Computed values

DLPNO-CCSD(T)/CBS//B3LYP-D4 plus ωB97M-V/SMD solvation with no outer waters predicts that the aqueous equilibrium [Sb(OH)6]⁻ + C3H4O4 ⇌ [Sb(C3H2O4)(OH)4]⁻ + 2 H2O (ligand, in any protonation state: malonate) (remark: not checked against measurements, and ωB97M-V/SMD's mean absolute error on binding constants is 9.3 log units) has a log K at 25 °C of 6.1.
harmonic transition-state theory on r2SCAN+rVV10//rev-vdW-DF2 predicts that the reaction Rh(CH3C(O)CHC(CH2)O)* → Rh* + CH3C(O)CHC(CH2)O* on Rh(100) (remark: the same calculation in rev-vdW-DF2 missed its lab check on barriers; the barrier may be too low, as DFT didn't follow the whole path; an earlier saddle may be higher) has a log10(k1/s⁻¹), forward step, T = 200 °C of 3.0, a log10(k1/s⁻¹), forward step, T = 300 °C of 4.7, a log10(k1/s⁻¹), forward step, T = 400 °C of 5.8 and a lg(k_rev/s⁻¹) at 300 °C, site-normalised, unit coverages of 5.4.